We ran r2SCAN+rVV10 on a free-standing (01-12) film of 10 cation layers cut from α (corundum, R-3c) Al2O3 (indexed on a 4.8 × 4.8 × 13.0 Å cell, bare) (remark: the same calculation in HSE06 missed its lab check; the k-mesh can miss a band edge) and found that its IE from the bulk valence band edge (two-face mean) is 7.33 eV.
We ran r2SCAN+rVV10 on a freestanding (110)-oriented HfO2 thin film 7 cation layers thick, cut from the ferroelectric orthorhombic Pca2_1 phase (bare slab, polar direction along c) (remark: not checked against measurements; the k-mesh can miss a band edge) and found that its surface ionization potential on the side where the vacuum level lies higher is 5.50 eV, its ionization potential (IP) at the face with the lower vacuum level is 5.38 eV, its E_vac − E_CBM at the surface with the higher vacuum level is 1.78 eV, its electron affinity of the surface with the lower vacuum level is 1.66 eV and its computed band gap (counting any surface states) is 3.7 eV.
We ran one-shot HSE06 on r2SCAN+rVV10 orbitals and geometries on a freestanding (111)-oriented Hf0.5Zr0.5O2 thin film 5 cation layers thick, cut from the ferroelectric orthorhombic Pca2_1 phase (polar c axis, layer-by-layer Hf/Zr ordering, 5 adsorbed H2O per face per 45 Å² surface unit cell) (remark: not checked against measurements; some molecules are loosely bound and turn easily; sensitive to the arrangement of H; the k-mesh can miss a band edge) and found that its ionization potential of the positively poled surface is 4.79 eV, its VBM depth below the vacuum level of the negative polar face is 7.40 eV, its χ (P⁺ surface) is 0.67 eV, its EA of the negatively polarized surface is 3.27 eV and its computed band gap (counting any surface states) is 4.1 eV.
When a freestanding (011)-oriented ZrO2 thin film 8 cation layers thick, cut from the ferroelectric orthorhombic Pca2_1 phase (polar axis [001], F-substituted surfaces, 3 O per 38 Å² on each face exchanged for 2 F apiece) is calculated with r2SCAN+rVV10 (remark: not checked against measurements; the k-mesh can miss a band edge), the ionization potential of the positively poled surface is 8.10 eV, the VBM depth below the vacuum level of the negative polar face is 9.83 eV, the χ (P⁺ surface) is 4.14 eV, the EA of the negatively polarized surface is 5.87 eV and the computed band gap (counting any surface states) is 4.0 eV.
When a freestanding GaN thin film with (0001) orientation and 6 cation layers derived from the wurtzite structure (P63mc) (cell: 2×2, cell area: 35 Å², adsorbates per cell: 3 × (F⁻ on positive face + H⁺ on negative face)) is calculated with r2SCAN+rVV10 (remark: not checked against measurements; sensitive to the arrangement of H; the k-mesh can miss a band edge), the ionization potential of the positively poled surface is 7.60 eV, the VBM depth below the vacuum level of the negative polar face is 4.23 eV, the χ (P⁺ surface) is 5.28 eV, the EA of the negatively polarized surface is 1.92 eV and the computed band gap (counting any surface states) is 2.3 eV.
We ran one-shot HSE06 on r2SCAN+rVV10 orbitals and geometries on an isolated TiO2(101) slab of 3 cation layers cleaved from bulk anatase (I41/amd) (clean slab) (remark: not checked against measurements; the k-mesh can miss a band edge) and found that its ionisation potential averaged over the two faces is 8.50 eV.
When a freestanding ZnO thin film with (10-10) orientation and 6 cation layers derived from the wurtzite structure (P63mc) (2×1 supercell, 1 × (O adsorbed as peroxide) per 34 Å² cell on each surface) is calculated with one-shot HSE06 on r2SCAN+rVV10 orbitals and geometries (remark: this method missed its lab check; the k-mesh can miss a band edge), the IE from the bulk valence band edge (two-face mean) is 8.27 eV.
We ran r2SCAN+rVV10 on an isolated slab of 6 cation layers cut parallel to the (-201) plane of β-Ga2O3 (space group C2/m) (bare slab, lateral cell dimensions optimized, areas based on the original cut, indices in the 12.2 × 3.0 × 5.8 Å basis) (remark: the same calculation in HSE06 missed its lab check; the k-mesh can miss a band edge) and found that its IE from the bulk valence band edge (two-face mean) is 8.30 eV.